DFT results

SrHN [Cmcm], (100) surface, 12.9 Å film by PBEsol => electron affinity 1.40 eV